Compound, Symmetry, System, Functional, Remark, Result, measured
YbCu2, "P63/mmc, hexagonal", "Mn dopant on a Cu site (site 1 of 2), 1-in-24 replacement", r²SCAN+SOC, 4f moments left out, "net spin moment of the cell 3.912 μB; largest spin moment on one atom 3.804 μB; largest orbital moment on one atom, in size 0.019 μB", -
WZ AlAs, -, -, PET-OMat-S (machine-learned potential), -, bulk modulus 67 GPa, "AlAs (zincblende, F-43m): bulk modulus = 77 GPa"
K2TiBr4I2, C2/m, "(001) surface, 12.5 Å film", r²SCAN, -, calculated smallest direct gap 1.541 eV, -
In2Te, "Cmcm, orthorhombic", "(100) surface, 6.5 Å thin film", SCAN+rVV10, doubtful: it includes the strain energy of another functional's geometry, surface energy 0.4 J/m2, -
CeTiGe, I4/mmm, "(100) surface, 4.0 Å film", PBEsol, -, net magnetic moment 0.6 μB/atom, -
GeSi5C5Sn, "Pm, monoclinic", -, r²SCAN, -, lattice constant a 5.803 Å; lattice constant b 3.259 Å; lattice constant c 8.035 Å, -
Mo2PtC, "P-3m1, trigonal", "N dopant on a C site, 1-in-9 replacement", PBEsol, -, density of states within about 0.4 eV of the Fermi level 0.698 states/eV per atom, -
BaPd4Bi2, "P42/mnm, tetragonal", "neutral Bi-site vacancy, simulation box of 28 atoms", v2-sregTM, -, density of states within about 0.4 eV of the Fermi level 0.572 states/eV per atom, -